DFT results

- elementary step CHCHCHC* → C2H2* + CHC* on RhAl(110) with mixed Al/Rh termination: r2SCAN+rVV10//rev-vdW-DF2 (remark: the same calculation in rev-vdW-DF2 missed its lab check; a much lower path may exist) activation barrier from the adsorbed reactant 1.34 eV
- Y_Hf at the 180° domain wall on (010) in polar orthorhombic Hf0.5Zr0.5O2 (space group Pca2_1), tetragonal distortion in antiphase across a Pbca-like boundary, polar layers not offset, cation planes alternating along the c axis, net charge -1, defect at nonpolar parent coordinates (0, 0, 0), 53 Å² of boundary per defect, boundary motion with O traversing the cation plane: HSE06 on r2SCAN+rVV10 geometries (remark: not checked against measurements) barrier for the same area of wall without the defect 0.849 eV